crystal; space group; system; functional; remark; result
β-silicon nitride; No. 176; V_Si, charge -2, on the N site with 3 Si at 1.73 Å, atom: N with 2 Si at 1.62 to 1.63 Å, 1.9 Å from the defect; PBEsol ΔSCF on r2SCAN geometries; such values missed their lab check; "N 1s XPS chemical shift vs. the equivalent site in the defect-free crystal -3.42 eV; ΔEB(N 1s) relative to the perfect-crystal N site average -3.33 eV"
clean (0001) surface of ruthenium; -; N atom (bonded to 3 F, and to Ru of the surface) of intact adsorbed NF3, coverage 0.99 × 10¹⁴ cm⁻²; r2SCAN ΔSCF on r2SCAN+rVV10 geometries; "not checked against measurements; at best metastable, as a reacted form is lower"; "XPS chemical shift of N 1s vs. N bonded to 3 F in NF3(g) (adsorbate-free surface work function added) -4.65 eV; nitrogen 1s chemical shift (initial-state part, relative to nitrogen bonded to 3 F in NF3 vapour, after adding the work function of the surface without adsorbates) 1.10 eV; screening contribution to the N 1s binding energy shift with respect to N bound to 3 F in gaseous NF3, with the work function of the adsorbate-free surface added -5.75 eV"
Si4O5N2 on (001) silicon; -; "N atom (bonded to 1 H at 1.01 Å and 2 Si at 1.71 to 1.73 Å; 4.6 Å into the amorphous Si4O5N2 from the interface) in a stack"; PBEsol ΔSCF on HSE06 geometries; "atoms' shifts narrowly missed their lab check; one small model of the interface"; "N 1s CLS vs. mean BE inside a-Si4O5N2 0.43 eV; N 1s BE shift due to initial-state effects, relative to the average BE inside the a-Si4O5N2 layer 0.14 eV; final-state part of the N 1s CLS (vs. a-Si4O5N2 interior mean) 0.29 eV"
SiO2-on-Si3N4 structure; -; "N atom (bonded to 4 Si at 1.79 to 2.03 Å; 4.6 Å from the defect's centre; 3.0 Å into the amorphous Si3N4 from the interface) at an O vacancy (charge +2; 0.4 Å into the amorphous Si3N4 from the interface) in a stack"; HSE06 ΔSCF; "atoms' shifts narrowly missed their lab check; one small model of the interface"; N 1s binding energy shift relative to the average inside the defect-free amorphous Si3N4 2.24 eV
α-cristobalite SiO2 (101) with silanol number αOH = 4.9 nm⁻² (single silanols); -; "N atom (in C8H19MoN2O; bonded to C and Mo; accepting an H bond from O) of the adsorbed product of the step O-Mo(NtBu)2(NMe2)* + H2O → O-Mo(NtBu)2(OH)* + HNMe2 (earlier: Mo(NtBu)2(NMe2)2 binds at O-H and loses NMe2 as HNMe2), coverage 0.61 × 10¹⁴ cm⁻²"; PBEsol ΔSCF on r2SCAN+rVV10 geometries; "not checked against measurements; the product may have lower forms"; core-level N 1s binding-energy shift (relative to N bonded to C and Mo in gaseous Mo(NtBu)2(NMe2)2) 0.81 eV
Mo(110)-(2×1) with 0.5 ML of O in threefold hollow sites; -; "N atom (in C2H6N; bonded to 2 C, and to 2 Mo of the surface) of reacted Hf(NMe2)4 (split into C6H18HfN3 (on Mo and O) and C2H6N (on Mo)), coverage 0.89 × 10¹⁴ cm⁻²"; RPBE ΔSCF on r2SCAN+rVV10 geometries; "not checked against measurements; other products may be lower"; ΔBE(N 1s) vs. N bonded to 2 C and Hf in Hf(NMe2)4(g) after adding Φ of the adsorbate-free surface 0.30 eV
bare, unpassivated (110) RuAl; -; N atom (bonded to 2 C and Hf) of intact adsorbed HfCp(NMe2)3, coverage 1.00 × 10¹⁴ cm⁻²; r2SCAN ΔSCF on r2SCAN+rVV10 geometries; "not checked against measurements; partly dissociated, with a bond stretched by over 18%; at best metastable, as a reacted form is lower; the hole is probably overscreened in this small cell; a charge-transfer final state, so the main line may lie higher"; "N 1s XPS chemical shift vs. gas-phase Hf(C5H5)[N(CH3)2]3 (N bonded to 2 C and Hf) after adding the surface's pre-adsorption work function -0.11 eV; final-state (screening) part of the N 1s shift (relative to N bonded to 2 C and Hf in gaseous HfCp(NMe2)3, after adding the adsorbate-free surface's work function) -1.49 eV"
bare CoSi2(111), ending in a Si-Co-Si trilayer; -; "N atom (bonded to 2 C and Hf, and to Si of the surface; one of 3 alike) of intact adsorbed Hf(NMe2)4, coverage 0.91 per nm²"; RPBE ΔSCF on r2SCAN+rVV10 geometries; not checked against measurements; ΔBE(N 1s) vs. N bonded to 2 C and Hf in Hf(NMe2)4(g) after adding Φ of the adsorbate-free surface 1.14 eV